Calculated properties

Compound & Symmetry & Functional & Formation enthalpy [eV atom⁻¹] & lab value \\
\hline
Al1 Fe1 & P4/mmm, no. 123 & r2SCAN meta-GGA & -0.20 & Al1 Fe1 (B2, Pm-3m): formation enthalpy -50 kJ/mol \\
Ni2 Sc1 Si3 & I4/mmm, no. 139 & r2SCAN meta-GGA & -0.68 & - \\
Au1 Ge4 K3 & Pmmn, no. 59 & r2SCAN meta-GGA & -0.32 & - \\
MnP-type FeP & Pnma, no. 62 & r2SCAN meta-GGA & -0.45 & formation enthalpy -117 kJ/mol, or -0.606 eV/atom (298 K) \\